Calculations on Re3MoB4 (P3m1) with DFT (r2SCAN) yield a depth of absorption at 30.4 nm by TDDFT of 20.6 nm, a depth of absorption at 58.4 nm by TDDFT of 5.2 nm, a reflectance at 30.4 nm by TDDFT of 0.68 % and a reflectance at 58.4 nm by TDDFT of 43.5 %.